First-principles data

[DFT-PBEsol] Ti5Ge3 in I4/mcm: density ρ = 6.13 g/cc, energy above the lowest-energy combination of other phases = 31 meV atom⁻¹, density of states at the Fermi energy = 0.67 per eV per atom
[DFT (r2SCAN)] Li7Nb9O18 in Cm: density ρ = 5.43 g/cc, energy above the lowest-energy combination of other phases = 165 meV atom⁻¹, cohesive energy = 6.01 eV atom⁻¹